{"compound": "tetragonal AgSr5Zn4", "space_group": "P4/mmm, no. 123", "system": "(101)-oriented surface, 14.9 Å film", "method": "GGA-PBEsol", "mean density of states in a window of roughly ±0.2 eV centred on EF [states/eV per atom]": 0.739}